Computed values

| crystal | symmetry | method | remark | result |
|---|---|---|---|---|
| Sr2SCl2 | P-3m1 | vdW-DF3-opt2 | - | mh* (harmonic average over directions) 1.191 m0 |
| orthorhombic SrHfSi₂O₇ | Cmcm | vdW-DF-cx | doubtful | mh* (harmonic average over directions) 3.972 m0 |
| monoclinic Cs₂SrSn₂S₄ (cesium strontium tin sulfide) | C2/m | DFT (PBEsol) | - | mh* (harmonic average over directions) 0.593 m0; polycrystalline shear modulus in the Voigt-Reuss-Hill approximation 10.19 GPa; E_VRH 26.78 GPa; Γ-point frequency of the computational cell's topmost phonon branch 291.1 1/cm; νH 0.314; polycrystalline P-wave velocity 2.968 km/s |
| rhombohedral CsLi₂BiBr₆ (cesium lithium bismuth bromide) | R3̄ | r2SCAN+D4 | - | mh* (harmonic average over directions) 2.250 m0 |
| hexagonal RbIF₂ | P6₃/mmc | r2SCAN meta-GGA | - | mh* (harmonic average over directions) 1.594 m0 |
| cubic Na₃LuO₃ (sodium lutetium oxide) | Pm3̄m | OFR2 | - | mh* (harmonic average over directions) 0.676 m0 |
| Ga4TeSe2S | Cm | r2SCAN+D3(BJ) | - | mh* (harmonic average over directions) 0.390 m0; Γ-point frequency of the computational cell's topmost phonon branch 316.4 1/cm |
| tetragonal Fr₂AsIBr₄ | I4mm | r2SCAN+SOC | - | mh* (harmonic average over directions) 1.755 m0 |
| triclinic Mg₂Cd₂Zn₂SeS₅ | P1 | r2SCAN meta-GGA | - | mh* (harmonic average over directions) 0.479 m0; Γ-point frequency of the computational cell's topmost phonon branch 352.6 1/cm; mixing energy relative to MgCdZnSe₃ and MgCdZnS₃ in the Cm structure -0.449 meV/atom |
| orthorhombic ordered SnS₀.₅Se₁.₅ | Pmn2₁ | DFT (PBEsol) | doubtful | mh* (harmonic average over directions) 0.460 m0 |
| triclinic Lu₅InWO₁₂ (lutetium indium tungsten oxide) | P1 | r2SCAN meta-GGA | doubtful | mh* (harmonic average over directions) 2.184 m0 |
| orthorhombic CdMg₂S₂Se | Imm2 | DFT (PBEsol) | doubtful | mh* (harmonic average over directions) 0.826 m0 |
| monoclinic Mg₂Cd₂Zn₂Te₅Se | C2 | r2SCAN meta-GGA | - | mh* (harmonic average over directions) 0.325 m0; Γ-point frequency of the computational cell's topmost phonon branch 281.9 1/cm; mixing energy relative to MgCdZnSe₃ and MgCdZnTe₃ in the Imm2 structure 4.204 meV/atom |
| orthorhombic Ba₄TeSeH₄ | Cmmm | SCAN+rVV10 | doubtful | mh* (harmonic average over directions) 4.214 m0 |
| rhombohedral In₃GaSe₂S₂ | R3m | r2SCAN+D3(BJ)-ATM | - | mh* (harmonic average over directions) 0.332 m0 |
| monoclinic Zn₅S₂SeTe₂ | Cm | DFT-LDA | doubtful | mh* (harmonic average over directions) 0.224 m0 |
| monoclinic barium metatantalate | C2/m | r2SCAN+D3(BJ)-ATM | doubtful | mh* (harmonic average over directions) 1.288 m0 |
| trigonal HfTi₂GeC₄ | P3m1 | TASK | - | mh* (harmonic average over directions) 2.343 m0 |
| trigonal YSc₃In₂N₆ (yttrium scandium indium nitride) | P3m1 | DFT-LDA | - | mh* (harmonic average over directions) 0.411 m0 |
| InSb3STe5 | Cm | r2SCAN+D3(BJ) | doubtful | mh* (harmonic average over directions) 0.366 m0 |
| trigonal PbCdSe₂ (lead cadmium selenide) | P3m1 | DFT-LDA | - | mh* (harmonic average over directions) 0.834 m0 |
| tetragonal LiAgAl₂S₄ (lithium silver aluminum sulfide) | I4̄2m | DFT (PBEsol) | doubtful | mh* (harmonic average over directions) 1.141 m0 |
| trigonal K₂La₂SSe₃ | P3m1 | r2SCAN meta-GGA | doubtful | mh* (harmonic average over directions) 0.858 m0 |
| Sc3In2GaN6 | P-3m1 | TASK | - | mh* (harmonic average over directions) 0.640 m0 |